DFT results

PtCsF₆ (space group R3̄m) by DFT-r2SCAN => μ_Pt 0.40 μ_B, μ_F 0.07 μ_B
C₃BiH₉ (space group P1̄) by r2SCAN+rVV10 => compression modulus 8 GPa
Ga₂Tl₂Sb₂O₇ (space group P3̄m1) by DFT-r2SCAN => electron occupation of the 6s subshell per thallium atom 1.8, Tl 6s-band center vs. VBM (occupied states) -2.78 eV, electron occupation of the 6p subshell per thallium atom 0.6, Tl 6p-band center vs. VBM (occupied states) -2.48 eV, electron occupation of the 4s subshell per gallium atom 0.5, Ga 4s-band center vs. VBM (occupied states) -5.71 eV
NaCaMn2(HPO4)2(PO4) (space group C2/c) by r2SCAN+U => elastic constant C44 32.6 GPa, elastic constant C55 49.8 GPa, elastic constant C66 42.2 GPa, elastic constant C15 5.9 GPa, elastic constant C25 13.1 GPa, elastic constant C35 -7.8 GPa
MnAg₂TlBr₆ (space group R3) by r2SCAN+U+rVV10 => average volume of thallium atoms by Bader partitioning 31.1 Å3, average volume of silver atoms by Bader partitioning 18.7 Å3, average volume of manganese atoms by Bader partitioning 12.6 Å3, average volume of bromine atoms by Bader partitioning 33.5 Å3
Au₈Ag₄Si (space group Pmm2) by DFT-HSE06 => theoretical band-gap energy 0.00 eV
Al₂AgTa (space group P4/mmm) by DFT-r2SCAN => interband part of Im ε(ω) at a photon energy of 3 eV 13, interband part of Im ε(ω) at a photon energy of 5 eV 12
MnTeBr (space group Pmmn) by r2SCAN+rVV10 => volume magnetization μ_0M 0.59 T, spin polarisation P(E_F) 87 %